Simulation summary

pre-reactive complex for the protonolysis reaction MoCl4F + HF → MoCl3F2 + HCl in the gas phase, doublet by ωB97X-D3(BJ) → length of the Mo–Cl bond that is cleaved in the reaction 2.33 Å, Mayer bond order of the Mo–Cl bond broken in the reaction 1.00, length of the H–F bond that is cleaved in the reaction 0.94 Å, Mayer bond order of the H–F bond broken in the reaction 0.90, r(Mo–F) for the bond made in the reaction 2.48 Å, Mo-F Mayer bond order (bond formed by the reaction) 0.21